Computed values

## trigonal Cs₂InScS₄ (cesium indium scandium sulfide) (P3̄m1), on the lattice of Rb2InScS4
DFT-PBEsol results
static dielectric constant κ: 13.0

## BeHgMg2S4 (R3m)
DFT-PBEsol results
remark: doubtful
static dielectric constant κ: 10.0

## ZrTiO4 (I41md)
DFT-PBEsol results
remark: doubtful: two programs disagree under PBEsol
static dielectric constant κ: 355.9
lab value: ZrTiO4 (disordered (high-temperature form), Pbcn): static permittivity 42.4 (ceramic, at 8.3 GHz, 94% dense, quenched, cation-disordered)

## trigonal Ca₂SnTe₃ (calcium tin telluride) (P3̄m1)
DFT-PBEsol results
remark: doubtful
static dielectric constant κ: 24.7

## orthorhombic ZnGaPO (Pca2₁)
DFT-r2SCAN results
static dielectric constant κ: 12.2

## monoclinic AlIn₃Si₂S₂ (C2)
DFT-r2SCAN results
static dielectric constant κ: 14.1

## cubic NbRuBi intermetallic (F4̄3m)
DFT-PBEsol results
static dielectric constant κ: 41.2

## tetragonal Rb₂HgGeSe₄ (I4̄2m), -1% biaxial strain in the (100) plane
DFT-PBEsol results
static dielectric constant κ: 10.3

## orthorhombic NaHF₂ (Pnnm)
DFT-PBEsol results
static dielectric constant κ: 4.9

## scheelite-type CaMoO4 (I41/a), -1% biaxial strain in the (001) plane
DFT-r2SCAN results
static dielectric constant κ: 10.7
lab value: unstrained CaMoO4 (I41/a): static permittivity 10.79

## rock salt MgSe
DFT-PBEsol results
static dielectric constant κ: 17.5

## orthorhombic ScAl₂GaN₄ (scandium aluminum gallium nitride) (Pmm2)
DFT-r2SCAN results
static dielectric constant κ: 9.8

## CsLi2BiBr6 (R-3)
r2SCAN+D3(BJ) results
static dielectric constant κ: 8.9

## Cs2CuAuCl6 (I4/mmm)
DFT-PBEsol results
remark: doubtful
static dielectric constant κ: 18.3

## diamond (C), -1.2% uniaxial strain along [111]
DFT-r2SCAN results
static dielectric constant κ: 5.8
lab value: unstrained C (diamond, Fd-3m): static permittivity 5.7 (CVD)

## tetragonal Sr₂Zn₂OSe₂F₂ (I4/mmm)
r2SCAN+D4 results
static dielectric constant κ: 22.0